Calculations on HfO$_{2}$ in the monoclinic P21/c phase, anion-codoped with N (1.56% of anion sites) and H (1.56% of anion sites) (Hf$_{32}$O$_{62}$NH periodic cell, no epitaxial constraint, relaxed lattice) with r2SCAN+rVV10 yield a Q$_{Bader}$(Hf), mean of 2.71 e, a Q$_{Bader}$(O), mean of -1.36 e, a Q$_{Bader}$(H), mean of -0.63 e and a Q$_{Bader}$(N), mean of -1.77 e. With HSE06 ΔSCF on r2SCAN+rVV10 geometries, we obtain for a Cl atom (bonded to Cl, and to Al of the surface) of intact adsorbed Cl2 on amorphous Al$_{2}$O$_{3}$ with a surface fluorine density of 7.2 nm⁻² (coverage = 0.90/nm2) (remark: its lab check passed, but had no case like this; one small patch, and a learned potential made the glass; the surface is metastable, as it has a lower form; less sure, as electrons probably drifted into a level that the hole pulls down) a Cl 2p3/2 BE (vs. E$_{vac}$ of the adsorbate-free surface, one-point calibration to experiment) of 207.99 eV. With LAK on r2SCAN geometries, we obtain for an O atom (bonded to 3 In and 1 Zn; 3.14 Å from the defect) at an O vacancy holding two H (charge +2; as one H on metal and a hydroxyl; the missing O was bonded to 2 In and 2 Zn; nearest metals Zn at 1.9 Å, In at 2.1 Å, Zn at 2.6 Å, In at 3.0 Å and In at 3.6 Å) in amorphous indium-zinc oxide (1:1 In:Zn) (remark: such values missed their lab check; a learned potential made the glass) a ¹⁷O NMR quadrupolar coupling parameter C_Q of -1.32 MHz. With r2SCAN meta-GGA, we obtain for Hf$_\text{Al}$–Mg$_\text{Al}$ in wurtzite AlN (ground-state configuration in each charge state) (remark: not checked against measurements) a trap level E$_{t}$ − E$_{v}$ (0/−) of 4.74 eV, a pressure coefficient of the energy separation from the VBM up to the (0/-1) level of 12 meV/GPa and a rate of change with pressure of E$_{C}$ − E$_{T}$ for the (0/-1) level of 30 meV/GPa. With PBE0-D3(BJ)/SMD//B3LYP-D4, we obtain for the aqueous cleavage of the Cd-Se bond of Cd(OH)(H2O)2-SeH (a cluster model of CdSe) by HCl (3 further explicit waters, etchant at 1 mol/L, its parts already together, a path on which the metal first binds the new group) (remark: this method missed its lab check; includes the metal's uptake of water; the metal may hold too few waters) a ΔG of the reactant complex vs. separated reactants (25 °C) of -70.9 kJ/mol, a Gibbs free energy of the first transition state (Cd-Cl bond formation and Cd-O bond cleavage) relative to the separated reactants at 25 °C of -56.1 kJ/mol, a ΔG(INT) relative to isolated reactants (bond unbroken, new metal-bound group other than H₂O, T = 25 °C) of -90.3 kJ/mol, a Gibbs free energy change ΔG on going from the separated reactants to the second TS (Cd–Se scission) at 25 °C of -31.4 kJ/mol and a free energy of the product complex with respect to the isolated reactants at 25 °C of -36.2 kJ/mol. With DFT-LDA, we obtain for a (111) superlattice of perovskite SrTiO3 and BaZrO3 (1 and 1 cation planes in turn, stress-free, space group P1, pseudocubic axes a ≤ b ≤ c) (remark: the same calculation in r2SCAN+rVV10 missed its lab check; its symmetry isn't settled; omits the quantum motion that keeps real SrTiO3 non-polar) a soft-mode frequency ω$_{s}$ in the a direction of 32 cm^-1, a soft TO mode frequency for E ∥ b of 25 cm^-1, a soft-mode frequency (E ∥ c) of 126 cm^-1, a soft-mode fraction of the ionic dielectric constant along a of 0.53, a soft-mode dielectric strength normalised to the sum over all polar phonons (E ∥ b) of 0.63 and a ratio of the soft-mode dielectric strength to the ionic permittivity along c of 0.15. With DD-PBE0 on r2SCAN geometries, we obtain for an additional silver atom in the amorphous Zn$_{2}$SiO$_{4}$ matrix (+1 charge state, Fermi level at the middle of the gap, averaged over supercells using the most stable site in each) (remark: not checked against measurements; a learned potential made the glass; the glass settled further in some cells) a solution energy relative to a free Ag atom of -2.37 eV. Calculations on an O atom (bonded to 1 In, 1 Ga and 2 Zn; 3.16 Å from the defect) at interstitial H (charge +1; as a hydroxyl; nearest metals Ga at 2.7 Å, Ga at 2.7 Å, In at 2.8 Å, In at 2.8 Å and In at 3.0 Å) in amorphous In-Ga-Zn oxide (In:Ga:Zn = 4:1:1) with r2SCAN meta-GGA (remark: such values missed their lab check; a learned potential made the glass) yield a ¹⁷O NMR quadrupolar coupling parameter C_Q of -3.00 MHz and an EFG asymmetry parameter η of 0.52. Calculations on a bilayer of WSSe (Se-W-S from the bottom) on WSSe (S-W-Se from the bottom) sliding from AbA BcB to AbA CaC stacking (under a vertical pressure of 2 GPa, sites lettered from the bottom, anions in capitals) with DFT-LDA (remark: not checked against measurements) yield a 2D elastic stiffness c$_{11}$ (single layer) of 145.8 N/m and a 2D elastic stiffness c$_{12}$ (single layer) of 27.4 N/m. With G0W0@ωB97X-D3(BJ)//ωB97X-D3(BJ), we obtain for gaseous Si(SiMe3)F2 (name: difluoro(trimethylsilyl)silicon) (remark: not checked against measurements) an ionisation energy of occupied level 1, counted from the highest, degenerate levels grouped of 8.1 eV, an ionisation energy of occupied level 2, counted from the highest, degenerate levels grouped of 10.8 eV, an ionisation energy of occupied level 3, counted from the highest, degenerate levels grouped of 11.5 eV, an ionisation energy of occupied level 4, counted from the highest, degenerate levels grouped of 11.7 eV, an ionisation energy of occupied level 5, counted from the highest, degenerate levels grouped of 14.0 eV and an ionisation energy of occupied level 6, counted from the highest, degenerate levels grouped of 14.3 eV. Calculations on a free-standing 0.64 nm diameter [110] nanowire of Mo3Al in Pm-3n (15 atoms per repeat, as Al4Mo11) with RPBE on rescaled r2SCAN geometries (remark: this method missed its lab check on elements' work functions) yield an electron work function of 3.57 eV. With rev-vdW-DF2, we obtain for the band of the O-H stretch of OH bonded to three La (one mode per cell) at the reacting site after the step O-H* + HfCl4 → O-HfCl3* + HCl on hydroxyl-terminated hexagonal La$_{2}$O$_{3}$(0001) with a surface OH density of 10.0 nm⁻² (supercell cross-section 1.2 nm²) (remark: such values missed their lab check in r2SCAN+rVV10; one of several forms of this termination; the product may have lower forms) an ω$_{harm}$ of 3639 cm^-1. With optB88-vdW//rev-vdW-DF2, we obtain for CHOH* → CH* + OH* on the Sc/Si-terminated ScSi(010) surface (lattice parameters c < a < b) (remark: not checked against measurements) a reaction energy with each species adsorbed separately of -2.20 eV. Calculations on an O atom (bonded to 2 In and 2 Zn; 3.10 Å from the defect) at an O vacancy holding two H (charge +2; as one H on metal and a hydroxyl; the missing O was bonded to 2 In and 2 Zn; nearest metals Zn at 1.9 Å, In at 2.2 Å, In at 2.5 Å, Zn at 2.6 Å and Ga at 3.3 Å) in amorphous In-Ga-Zn oxide (In:Ga:Zn = 1:1:2) with HSE06 on r2SCAN geometries (remark: such values missed their lab check; a learned potential made the glass) yield a ¹⁷O NMR quadrupolar coupling parameter C_Q of 2.35 MHz. Calculations on the adsorbed product of the step GeH4 → GeH3* + H* on bare Pt(111) surface (coverage = 0.94/nm2) with r2SCAN on r2SCAN+rVV10 geometries (remark: the program warned about the relaxation's electronic state; the product may have lower forms) yield a work function (WF) of the surface with the adsorbed species of 5.56 eV. With RPBE, we obtain for phosphorus diffusing along a symmetric Σ3 (111)[1$\bar{1}$0] tilt boundary in FCC copper (remark: the same calculation in r2SCAN missed its lab check) an energy difference between substitutional P and the most stable state of P there of 0.00 eV, a relative stability of the P_Cu–V_Cu pair (energy above the most stable P state there) of 0.78 eV and a P interstitial(cy) energy relative to the P ground-state configuration there of 1.83 eV.